TPSS gives V4AuAlC2 (P-6m2) a density of states within about 0.2 eV of the Fermi level of 0.501 states/eV per atom.
DFT (r2SCAN) predicts that Ba2PtPdPb4 (Amm2) has a density of states within about 0.2 eV of the Fermi level of 0.357 states/eV per atom.